Calculated properties

PBEsol gives a (10-10)-oriented AgPd₂AuSn₂ surface in P-3m1 (d_slab = 16.1 Å) (remark: doubtful: the cells may differ in a second way, such as a distortion that only some of them made, so their differences needn't come from the stated change) a surface energy of 0.9 J/m². r2SCAN gives the (001) surface of SrSnP in P4/nmm (8.9 Å film) a surface energy of 0.8 J/m². PBE predicts that a (10-10)-oriented TiReSi surface in P-62m (d_slab = 19.7 Å) has a surface energy of 2.7 J/m². LDA gives a (10-10)-oriented WZ InP surface (d_slab = 10.7 Å) a surface energy of 0.7 J/m². In experiments on InP (F-43m), the surface energy is 0.86 J/m² ((110) face, fracture surface energy).